Calculated properties

We ran r²SCAN+U on SrVSi2O6 in C2/c and found that its formation energy with respect to competing phases is -3 meV per atom.

When the zinc nickel iron oxide Zn6Ni23FeO30 in #8 is calculated with r²SCAN+U, the formation energy with respect to competing phases is 30 meV per atom.

When KNaSrTaO4F in #14 is calculated with DFT (r2SCAN), the formation energy with respect to competing phases is 55 meV per atom.

When the lithium platinum arsenide Li4Pt7As6 in #229 is calculated with DFT (r2SCAN) (remark: with spin-orbit coupling), the formation energy with respect to competing phases is 34 meV per atom.

When the copper oxide Cu19O10 in #10 is calculated with r²SCAN+U+rVV10, the formation energy with respect to competing phases is 28 meV per atom.

We ran r²SCAN+rVV10 on NaGdGe30Te24Se8 in #8 (remark: with spin-orbit coupling) and found that its formation energy with respect to competing phases is 67 meV per atom.

We ran DFT (r2SCAN) on CuMg30InV16O72 in P3 and found that its formation energy with respect to competing phases is 81 meV per atom and its cohesion energy is 5.53 eV per atom.

When Zn4Be3H4Te5 in #1 is calculated with r²SCAN+rVV10, the formation energy with respect to competing phases is 19 meV per atom.